First-principles data

Crystal	Space group	System	Method	Remark	Result
amorphous phase of In-Ga-Zn-O with 1:1:2 cation stoichiometry	-	O atom (neighbours Ga at 1.81 Å (which has 4 O), Ga at 1.89 Å (4 O), Zn at 1.95 Å (4 O); 3.24 Å from the defect) at an O vacancy with one H 2.4 Å away (charge -1; as H on metal; the missing O was bonded to 1 In, 1 Ga and 2 Zn; the metals nearest to the vacant site are Zn at 1.5 Å, Zn at 1.6 Å, In at 2.0 Å, Ga at 3.0 Å and Ga at 3.6 Å)	r2SCAN	such values missed their lab check; a learned potential made the glass; it may ionize in a larger cell; metals trap two of the electrons, and in HSE06 such forms are almost never as stable as charge +1; includes a lasting rearrangement of the glass; the sign means little, as η is near 1	¹⁷O quadrupole coupling constant (C_Q) -4.47 MHz; asymmetry ηQ of the quadrupole coupling tensor 0.98
oxygen vacancy (V_O) close to the interface of arsenic-terminated In0.5Ga0.5As(001) with Al2O3	-	3.6 Å into the amorphous Al2O3 from interface 2, the lower As-terminated (001) face of In0.5Ga0.5As against Al2O3, at a site bonded to 3 Al	r2SCAN	one site in one model; includes a wider rearrangement of the stack; not converged with the cell's size; a lower structure may be missing; the same calculation in HSE06 missed its lab check	effective Hubbard correlation energy U of the defect at charge +1 -1.33 eV
AuAl2	Fm-3m	interstitial B, most stable site, B takes a site of Au and pushes that atom out, B next to 8 Al, host Au displaced off the lattice sites	r2SCAN	-	Bader charge on B -2.89 e; QTAIM atomic basin volume of B 24.9 Å^3
Rh	No. 225	random distribution of V on the Rh sublattice, 2.9 per 100 lattice sites	r²SCAN on PBEsol geometries	-	density of states at the Fermi level 1.1 states/(eV atom)
reaction HfCp2Cl* → HfCpCl* + (Cp)* on Si-terminated HfSi(210) (axes b < c < a)	-	-	r²SCAN+rVV10//rev-vdW-DF2	this method puts whole depositions too far uphill	reaction energy relative to isolated adsorbed species, without coadsorbate interactions -0.42 eV
ordered In0.25Al0.75P	No. 215	Ge substituting for P, an ordered alloy	r2SCAN	-	net atomic charge of Ge from Bader analysis, defect charge state 0 -1.69 e; net atomic charge of Ge from Bader analysis, defect charge state -1 -1.91 e
ZB InP	-	O substituting for P complexed with Mg substituting for In, charge 0, C3v symmetry, local vibrational mode: the 3rd highest of 4, shared by the defect's Mg and O, in a phonon gap	r2SCAN	-	proportion of the vibrational mode's kinetic energy localised on the magnesium of the defect 0.45; proportion of the vibrational mode's kinetic energy localised on the oxygen of the defect 0.09; squared amplitude of the normalized mass-weighted eigenvector on a P atom 2.60 Å from the defect Mg, largest of 3 such values 0.06; 2nd highest kinetic energy distribution (KED) fraction among the 3 phosphorus atoms 2.60 Å from the defect's magnesium 0.06; fraction of the mode's kinetic energy on a P atom 2.60 Å from the defect's Mg atom (3rd largest fraction among 3 such atoms) 0.05; proportion of the vibrational mode's kinetic energy carried by an In neighbour 2.37 Å away from the O of the defect (greatest share of 3 such neighbours) 0.03
β-Si3N4(0001) (6.0 NH2/nm², 6.0 NH/nm²)	-	Hf atom (in a molecule with no bond to the surface; bonded to 4 N) of intact adsorbed Hf(NMe2)4, coverage 0.67 per nm²	r²SCAN on r²SCAN+rVV10 geometries	-	ground-state Bader charge of Hf 2.31 e; final-state partial charge on Hf from Bader analysis, including the charge of the core hole 2.30 e; screening electrons gained by the adsorbate with the core hole (Bader count, which overstates charge transfer) 0.06
reaction Ir(EtCp)(chd)* → Ir(cyclo[C(CHCH3)CHCHCHCH])(chd)* + H* on Ir(111) precovered with 3.7 NH per nm²	-	1.61 nm² cell, chd: 1,3-cyclohexadiene	optB88-vdW//rev-vdW-DF2	the same calculation in rev-vdW-DF2 missed its lab check on clean surfaces' barriers; the layer has a lower arrangement that the search missed; the search may have missed a lower arrangement of the layer; any barrier to entering the layer is left out	apparent activation energy relative to the gas-phase reactant 0.19 eV
polar orthorhombic (Pca21) Hf0.5Zr0.5O2 with Ba on 3.12% of the cation sites and compensating vacancies on 1.56% of the O sites	-	(111) film at -1% biaxial strain, one quasi-random Zr16Hf15BaO63 cell, uniform polarization reversal with the polar and spacer layers swapping roles	PBEsol	not checked against measurements	energy barrier to polarisation reversal, ΔEb 59.7 meV per formula unit; energy difference between the reversed and initial states at fixed dopant positions 32.4 meV per formula unit; spontaneous polarization Ps (half the switched charge along c) 50.9 μC/cm2
the reaction BH2OC(CH3)(CHC(CH3)(O))* → acac* + BH2* on Ni(111)	-	acac: acetylacetonate	harmonic transition-state theory on rev-vdW-DF2	this method missed its lab check on barriers; a lower, chelated state may have been missed	log10 of the rate constant of the forward reaction in s⁻¹ at 200 °C 4.7; log10 of the rate constant of the forward reaction in s⁻¹ at 300 °C 6.2; log10 of the rate constant of the forward reaction in s⁻¹ at 400 °C 7.3
bare (010) surface of NiSi (space group Pnma, b < a and b < c)	-	surface Ni atom (bonded to 4 Si, and to Cl of the adsorbate; 0.2 Å above the adsorbate-free surface's top heavy atom) beside intact adsorbed GaCl3, coverage 0.89 per nm²	RPBE ΔSCF on r²SCAN+rVV10 geometries	its lab check passed, but had no case like this; the thin slab distorts; the surface is metastable, as it has a lower form; partly dissociated, with a bond stretched by over 18%; its calibration, in a metal, may not carry over; at best metastable, as a reacted form is lower	Ni 2p3/2 BE (vs. EF, one-point calibration to experiment) 852.87 eV
the reaction CH3NH* → CH2NH* + H* on Al/Cu-terminated θ-CuAl2(101)	-	-	harmonic transition-state theory on rev-vdW-DF2	this method missed its lab check on barriers	log10 of the rate constant of the forward reaction in s⁻¹ at 200 °C -0.5; log10 of the rate constant of the forward reaction in s⁻¹ at 300 °C 1.8; log10 of the rate constant of the forward reaction in s⁻¹ at 400 °C 3.5; log10 of the backward rate constant in site⁻¹ s⁻¹ at 300 °C and unit coverages 6.1
zincblende ZnS	-	Ti in an interstitial position, with the pure elements as reservoirs	r²SCAN with HSE06 band edges	a lower state may be missing; not checked against measurements	defect formation energy with EF halfway between the VBM and CBM 1.61 eV; stable charge state q at midgap EF 2 e
α-cristobalite SiO2(101) with 4.9 single silanols per nm²	-	band of the torsion of OH bonded to Hf (the higher in wavenumber of 2 such; one mode per cell) at the reacting site before the step O-Hf(C5H5)(OH)2* + H2O → O-Hf(OH)3* + CpH (earlier: HfCp(NMe2)3 binds at O-H and loses NMe2 as HNMe2, then H2O replaces the grafted group's NMe2 with OH, releasing HNMe2 (twice)), 1.6 nm² cell	rev-vdW-DF2	not checked against measurements; less sure, as it couples to atoms that were held	per-cell infrared absorption intensity for light polarized normal to the surface 53 km/mol
IrAl	No. 221	Mo substituting for Al	PBEsol on r²SCAN geometries	not checked against measurements	solution energy of Mo relative to bulk Mo and bulk Al 3.71 eV